DFT results

OFR2 gives a lanthanum substitutional on strontium in Sr₂AuZn₄Ge₃ in #21 (1 out of 6) an electronic DOS in a window of about ±0.4 eV centered on the Fermi energy of 0.309 states/eV per atom.

DFT (r2SCAN) gives Ag₄Al₃ in #160 (remark: doubtful) an electronic DOS in a window of about ±0.4 eV centered on the Fermi energy of 0.243 states/eV per atom.

DFT (r2SCAN) predicts that a neutral hafnium antisite on the aluminum site (site 1 of 4) in Hf₃WAl₈ in #8 (supercell of 36 atoms) has an electronic DOS in a window of about ±0.4 eV centered on the Fermi energy of 0.461 states/eV per atom.

DFT (LDA) predicts that a neutral Sc vacancy in Sc2ZrO in Cmmm (36-atom cell) has an electronic DOS in a window of about ±0.4 eV centered on the Fermi energy of 0.955 states/eV per atom.

r2SCAN+SOC gives Sc₃PdGa₅ in #189 an electronic DOS in a window of about ±0.4 eV centered on the Fermi energy of 0.265 states/eV per atom.

hybrid DFT (HSE06) predicts that Mo substituting for Fe in Nb2V3Fe in R-3m (1 in 4) has an electronic DOS in a window of about ±0.4 eV centered on the Fermi energy of 0.444 states/eV per atom.

DFT (PBEsol) predicts that Zn substituting for Mg in MgSc2Ni in P4/mmm (1 in 8) has an electronic DOS in a window of about ±0.4 eV centered on the Fermi energy of 0.805 states/eV per atom.

DFT (PBEsol) gives a neutral missing yttrium atom in MgY₂ScC in #123 (supercell of 30 atoms) an electronic DOS in a window of about ±0.4 eV centered on the Fermi energy of 0.942 states/eV per atom.

WC predicts that a neutral missing silicon atom (site 2 of 3) in La₂Rh₃AlSi₄ in #115 (supercell of 30 atoms) (remark: doubtful: the average over energy may be far from the value at the Fermi level itself, and can even change the other way) has an electronic DOS in a window of about ±0.4 eV centered on the Fermi energy of 0.574 states/eV per atom.

hybrid DFT (HSE06) predicts that an antimony substitutional on germanium (8-fold site) in hafnium digermanide (HfGe₂) in #15 (1 out of 20) has an electronic DOS in a window of about ±0.4 eV centered on the Fermi energy of 0.276 states/eV per atom.

HSEsol gives Co₂Sn₁₃ in #2 an electronic DOS in a window of about ±0.4 eV centered on the Fermi energy of 0.315 states/eV per atom.

MS1 predicts that TaNi2Te3 in P21/m has an electronic DOS in a window of about ±0.4 eV centered on the Fermi energy of 0.504 states/eV per atom.

vdW-DF3-opt2 gives a neutral La vacancy (14-fold site) in La6CoTe2 in P31m (27-atom cell) an electronic DOS in a window of about ±0.4 eV centered on the Fermi energy of 1.012 states/eV per atom.

optB86b-vdW gives BaIrPtS₆ in #149 an electronic DOS in a window of about ±0.4 eV centered on the Fermi energy of 0.802 states/eV per atom.

r2SCAN+rVV10 gives a zinc substitutional on copper in ScPd₂Cu in #123 (1 out of 8) an electronic DOS in a window of about ±0.4 eV centered on the Fermi energy of 0.422 states/eV per atom.

DFT (PBEsol) gives Zr₂AgIn in #123 an electronic DOS in a window of about ±0.4 eV centered on the Fermi energy of 0.786 states/eV per atom.

MGGAC predicts that an oxygen substitutional on carbon (site 3 of 3) in Zr₂Ta₃C₅ in #166 (20% O doping) has an electronic DOS in a window of about ±0.4 eV centered on the Fermi energy of 0.369 states/eV per atom.

DFT (r2SCAN) gives a neutral palladium antisite on the titanium site in Sr₂TiPd₃As₄ in #115 (supercell of 40 atoms) an electronic DOS in a window of about ±0.4 eV centered on the Fermi energy of 0.383 states/eV per atom.

v2-sregTM gives ZrRhAs in #62 (remark: doubtful: the average over energy may be far from the value at the Fermi level itself, and can even change the other way) an electronic DOS in a window of about ±0.4 eV centered on the Fermi energy of 0.299 states/eV per atom.

r2SCAN+rVV10 predicts that a lead substitutional on thallium (site 2 of 2) in CoTl₂GeO₆ in #146 (1 out of 8) has an electronic DOS in a window of about ±0.4 eV centered on the Fermi energy of 0.211 states/eV per atom, a spin polarization near the Fermi level of -82.39 %, a total magnetic moment per cell of 13 Bohr magnetons and a largest atomic spin magnetic moment of 2.709 Bohr magnetons.

DFT (PBEsol) gives MgNiIn in #62 an electronic DOS in a window of about ±0.4 eV centered on the Fermi energy of 0.483 states/eV per atom.

r2SCAN+rVV10 predicts that CrTe₃Se₈ in #164 has an electronic DOS in a window of about ±0.4 eV centered on the Fermi energy of 0.361 states/eV per atom, a spin polarization near the Fermi level of 42.19 % and a largest atomic spin magnetic moment of 2.926 Bohr magnetons.

TM gives a gallium substitutional on silicon (site 1 of 4) in ordered Sn₀.₁Si₀.₄Ge₀.₅ in #160 (1 out of 16) an electronic DOS in a window of about ±0.4 eV centered on the Fermi energy of 0.091 states/eV per atom.

hybrid DFT (HSE06) predicts that a copper substitutional on cobalt in Ca₂CoC₂N₂ in #15 (1 out of 4) has an electronic DOS in a window of about ±0.4 eV centered on the Fermi energy of 0.114 states/eV per atom.